* layered perovskite Sr2MoO4 (I4/mmm), under biaxial strain of -1.6% in the (100) plane: DFT (PBEsol) mean atomic volume 13.4 Å³/atom
* Ti5VO10 (Amm2): DFT (PBE) density of states N(E) averaged over approximately EF ± 0.4 eV 0.533 states/eV per atom, spin polarisation of the electronic states near the Fermi level 68.96 %, maximum local spin moment 2.259 μB
* ordered Mg0.5Cd0.25Zn0.25Se (Pm): PET-OMat-S (machine-learned potential) incompressibility 47 GPa
* MoP (P-6m2), -2% biaxial strain in the (0001) plane: PET-MAD-S 1.6 (machine-learned potential) strain energy per atom 12.42 meV atom⁻¹, average in-plane stress (σxx + σyy)/2 (tensile > 0) -7.090 GPa
* ordered PbS0.5Se0.5 (P4/mmm): DFT (PBEsol) volumetric mass density 8.047 g/cm^3, mean nearest-neighbor separation 3.004 angstrom
* CuScNF (P3m1): DFT (PBEsol) mean atomic volume 14.5 Å³/atom
* ordered Cd0.25Zn0.75Se0.5Te0.5 (Pm): r2SCAN meta-GGA minimum distance from Te to its nearest neighbors 2.622 angstrom, longest Te bond length in the first coordination shell 2.800 angstrom
* Mn3Co6Zn2Sb (P-3m1): DFT (PBEsol) (remark: doubtful) density of states N(E) averaged over approximately EF ± 0.4 eV 0.760 states/eV per atom